DFT results

| Compound | System | Method | Remark | Result |
|---|---|---|---|---|
| reaction cyclo[C(CCH)CHCHCHCHCH]* → cyclo[C(CCH)CCHCHCHCH]* + H* on Mo(110) precovered with 10.7 O per nm² | periodic surface cell of 1.12 square nanometres | RPBE//rev-vdW-DF2 | the layer rearranges into a higher form than its reference, and a lower one may exist; the layer rearranges into a lower form than its reference; the layer has a lower arrangement that the search missed | reverse activation barrier from the separately adsorbed products 0.96 eV |
| dissociation of adsorbed SiH into adsorbed H and Si on Ru(0001) with 11.8 preadsorbed F atoms per nm² | periodic surface cell of 1.02 square nanometres | rev-vdW-DF2 | this method missed its lab check on clean surfaces' barriers; only an estimate, as no saddle converged | reverse activation barrier from the separately adsorbed products 0.35 eV; energy of the transition state less that on the clean surface, both relative to the gas 1.79 eV |